Computed values

With DFT (PBEsol), we obtain for Ta on Ga's site in zinc-blende GaSb [F-43m] (neutral, 2 unpaired electrons) (remark: the host's gap nearly or wholly closes in this functional; sensitive to a small gap between the defect's levels) a Ta–Sb bond-stretching stiffness for each of the 4 Sb atoms closest to Ta of 8.2 eV/Å².